Simulation summary

Formula	Space group	Case	Functional	Remark	CBM effective mass [mₑ]
defect chalcopyrite mercury gallium selenide	-	-3% biaxial strain parallel to (110)	PBEsol	-	0.10
Al3As2Sb	No. 156	-	PBEsol	doubtful	0.10
barium zinc fluoride	No. 36	-	r2SCAN	-	0.53
ordered YSc0.5Ga0.5N2	No. 166	-4.5% strain applied along the [1-100] axis	PBEsol	doubtful	0.27
Zr2As3PS12	No. 6	-	BLYP	-	0.65
monoclinic HfO2	P21/c	+3.6% shear strain between [100] and [010]	PBE	-	1.47
YAl3O6	No. 12	-	vdW-DF-cx	-	0.40
α-cristobalite GeO2	P41212	-	PBE	-	0.47